1. Lu5BiS4 in Immm: PBEsol lowest optical phonon at the zone centre (negative if imaginary) 39.39 cm⁻¹
2. Fe3Pt4Si in I4/mmm: PBEsol lowest optical phonon at the zone centre (negative if imaginary) 66.28 cm⁻¹
3. C<sub>14</sub>H<sub>8</sub>S<sub>6</sub> in No. 14, at 4 GPa: PET-OMat-S+D3(BJ) (machine-learned potential) lowest optical phonon at the zone centre (negative if imaginary) 14.12 cm⁻¹
4. Lu3O8 in P-62m: SevenNet-0 (machine-learned potential) lowest optical phonon at the zone centre (negative if imaginary) -563.7 cm⁻¹